hydroxylated α-Al2O3(0001), with 15.3 bridging OH per nm², F atom (in a molecule with no bond to the surface; bonded to H; accepting 2 H bonds from O, donating an H bond to O) of intact adsorbed HF, coverage 0.73 per nm²; r2SCAN+rVV10; bond length F-H: 1.02 Å; shortest hydrogen-bond length from H to its acceptor (accepted from O): 1.97 Å; hydrogen-bond length from H to its acceptor (donated to O): 1.38 Å; height above the adsorbate-free surface's top heavy atom: 2.1 Å